Computed values

According to r2SCAN, V_Si near the interface of SiO₂ on the 4H polytype of SiC, (11-20) face (distance to interface 1: 2.3 Å, within 4H-SiC, site coordination: 4 C) (remark: one site in one model; the defect moves or rebonds away from this site; its rebonding leaves an atom further out short of a bond; a broken-symmetry spin state; the same calculation in HSE06 missed its lab check) has a U_eff = E(q+1) + E(q−1) − 2E(q) at q = +1 of 0.74 eV and a U_eff = E(q+1) + E(q−1) − 2E(q) at q = 0 of 0.33 eV.